Computed values

Q: What does r2SCAN+U give for rhombohedral Ti4Ge(PO4)6 [R3]?
A: The ab-plane hole mass is 10 m₀ and the effective mass of holes in the c direction is 11 m₀.

Q: What does r2SCAN+U give for monoclinic MnO(SeO4) [C2/c]?
A: The effective hole mass along a direction tilted 4° from the c axis is 0.79 m₀, the hole eff. mass (b direction) is 7.9 m₀ and the hole effective mass at 4° from the normal to the bc plane is 12 m₀.

Task: estimate the DFT-r2SCAN result for orthorhombic BaLuCuSe2S [Cmcm].
Answer: hole mass along the a-axis 0.41 m₀, hole eff. mass (b direction) 1.4 m₀ and effective mass of holes in the c direction 1.4 m₀

Q: What does DFT-r2SCAN give for trigonal Cs3BaMg2H9 [P-3m1]?
A: The ab-plane hole mass is 0.95 m₀ and the effective mass of holes in the c direction is 1.2 m₀.

Task: estimate the r2SCAN+rVV10 result for NaIn2NpBr6 [R3].
Answer: effective mass of holes in the c direction 20 m₀

Task: estimate the DFT-r2SCAN result for orthorhombic PtSnS [Pca2_1].
Answer: hole eff. mass (b direction) 0.31 m₀, hole mass along the a-axis 0.70 m₀ and effective mass of holes in the c direction 0.76 m₀

Task: estimate the DFT-r2SCAN result for alpha-quartz silica [P3_221].
Answer: ab-plane hole mass 9.6 m₀ and effective mass of holes in the c direction 2.4 m₀

Q: What does DFT-r2SCAN give for orthorhombic BiGaO3 [Pcca]?
A: The hole eff. mass (b direction) is 1.3 m₀, the effective mass of holes in the c direction is 1.7 m₀ and the hole mass along the a-axis is 1.9 m₀.

Task: estimate the DFT-r2SCAN result for rhombohedral AgInS2 (silver indium sulfide) [R3m].
Answer: ab-plane hole mass 0.77 m₀ and effective mass of holes in the c direction 0.94 m₀

Q: What does r2SCAN+rVV10 give for C13H7Cl2N2O2 [P-1]?
A: The hole eff. mass (b direction) is 9.3 m₀.

Task: estimate the r2SCAN+rVV10 result for rhombohedral SrZnAsBr [R-3m].
Answer: ab-plane hole mass 0.54 m₀

Q: What does r2SCAN+rVV10 give for RbInP2Se7 [C2]?
A: The hole effective mass along a direction 4° from [101] is 0.50 m₀, the hole eff. mass (b direction) is 0.53 m₀ and the hole effective mass along a direction 22° from [10−1] is 9.4 m₀.

Q: What does r2SCAN+rVV10 give for triclinic C11H14N2O3 [P1]?
A: The effective mass of holes at 10° to the ac-plane normal is 1.5 m₀ and the m* of holes at 6° from the a-axis is 11 m₀.

Q: What does r2SCAN+U give for Ca2MnIrO6 [P21/m]?
A: The hole effective mass along [10−1] is 0.40 m₀, the hole eff. mass (b direction) is 1.9 m₀ and the hole effective mass along a direction 4° from [101] is 3.4 m₀.

Q: What does r2SCAN+rVV10 give for monoclinic RaSn3S4 [Pm]?
A: The m* of holes at 6° from the a-axis is 0.37 m₀, the hole eff. mass (b direction) is 0.39 m₀ and the effective mass of holes at 6° to the ab-plane normal is 3.6 m₀.

Task: estimate the r2SCAN+rVV10 result for orthorhombic TlSrBr2Cl [Cmcm].
Answer: hole mass along the a-axis 1.4 m₀, hole eff. mass (b direction) 1.5 m₀ and effective mass of holes in the c direction 1.7 m₀